First-principles data

CaZn(110) surface in Pm-3m (slab thickness = 10.2 Å) was studied in HSE (remark: doubtful: it includes the strain energy of another functional's geometry), where its γ_surf equals 0.7 J m⁻².
Within SevenNet-0 (machine-learned potential), CaCu₂O₃(100) surface in Pmmn (slab thickness = 6.1 Å) is found to have a γ_surf of 0.6 J m⁻².
VAl₅(10-10) surface in P6₃22 (slab thickness = 12.6 Å) was studied in GGA-PBEsol, where its γ_surf equals 1.8 J m⁻².
Within r²SCAN, the (10-11) surface plane of indium sesquitelluride (In₂Te₃) in R-3c (slab thickness = 6.1 Å) is found to have a γ_surf of 0.1 J m⁻².
FeRhCoGa(110) surface in F-43m (slab thickness = 8.2 Å) was studied in SevenNet-0 (machine-learned potential), where its γ_surf equals 1.7 J m⁻².
Within TPSS, KCl₂(010) surface in C2/m (slab thickness = 8.6 Å) (remark: doubtful: it includes the strain energy of another functional's geometry) is found to have a γ_surf of 0.2 J m⁻².
Within r²SCAN, CaPtGa₂(001) surface in Cmcm (slab thickness = 10.4 Å) is found to have a γ_surf of 1.1 J m⁻².
Within r2SCAN+rVV10, the (11-20) surface of Zr2Pd3NiAl2 in P3m1 (10.5 Å film) is found to have a γ_surf of 2.1 J m⁻².
Ba₂CuZn(10-11) surface in P6₃/mmc (slab thickness = 11.2 Å) was studied in HSE (remark: doubtful: it includes the strain energy of another functional's geometry), where its γ_surf equals 0.5 J m⁻².
Within DFT-LDA, IrAg₂Zn₈(001) surface in Immm (slab thickness = 11.3 Å) (remark: doubtful: it includes the strain energy of another functional's geometry) is found to have a γ_surf of 1.6 J m⁻².
Within HSEsol, MgMnP(100) surface in P4/nmm (slab thickness = 5.6 Å) (remark: doubtful: it includes the strain energy of another functional's geometry) is found to have a γ_surf of 1.0 J m⁻².
Within LAK, the (110) surface plane of niobium(III) nitride (NbN) in I4₁md (slab thickness = 5.1 Å) (remark: doubtful: it includes the strain energy of another functional's geometry) is found to have a γ_surf of 2.6 J m⁻².